compound  space group  case  method  remark  log₁₀(N_vac/N_host) for a trapped Ar fraction of 0.5 at T = 100 °C  log₁₀(N_vac/N_host) for a trapped Ar fraction of 0.5 at T = 400 °C  log₁₀(N_vac/N_host) for a trapped Ar fraction of 0.5 at T = 800 °C
Co  Fm-3m  Ar at a vacancy trap site, ferromagnetic  r²SCAN on rescaled RPBE geometries  not checked against measurements; the small cell strains the interstitial, raising its energy; this functional tends to overestimate metals' moments  -68.8  -38.6  -24.5
Ti2N  P42/mnm  one Ar atom captured by the N monovacancy  RPBE on rescaled r²SCAN geometries  not checked against measurements  -13.5  -7.3  -4.4
TaC  Fm-3m  one Ar atom captured by the Ta monovacancy  PBEsol on rescaled r²SCAN geometries  not checked against measurements; the small cell strains the interstitial, raising its energy  -84.7  -46.4  -28.7
Ti2AlC  P63/mmc  Ar trapped at a vacancy of C  RPBE on rescaled r²SCAN geometries  not checked against measurements  -1.6  -1.0  -0.7